Calculated properties

- amorphous InGaZnO4 quenched at 3 K/ps, O atom (of those within 4 Å) whose 1s level changes most at interstitial H (charge -1): LAK ΔSCF on r2SCAN geometries (remark: not checked against measurements; a learned potential made the glass; most sites include a lasting rearrangement of the glass; most sites probably have a lower form) site-to-site variation (1σ) in the O 1s core-level shift across 31 sites 0.41 eV